melt-quenched amorphous InGaZnO₄ (quench rate 3 K/ps), O atom (bonded to 2 In and 2 Zn at 1.85 to 2.41 Å), quenched structure 5, no defects
functional: DFT (r2SCAN)
remark: such values missed their lab check; a learned potential made the glass
quadrupole coupling C_Q of ¹⁷O: 2.52 MHz
field-gradient asymmetry η: 0.56

amorphous In-Ga-Zn oxide (In:Ga:Zn = 1:3:2), O atom (bonded to 1 In, 2 Ga and 1 Zn; 3.54 Å from the defect) at an O vacancy (charge 0; the missing O was bonded to 2 In, 1 Ga and 1 Zn; nearest metals In at 1.8 Å, In at 1.9 Å, Ga at 2.2 Å, Zn at 2.5 Å and Ga at 3.6 Å)
functional: DFT (r2SCAN)
remark: such values missed their lab check; a learned potential made the glass
quadrupole coupling C_Q of ¹⁷O: 2.22 MHz
field-gradient asymmetry η: 0.80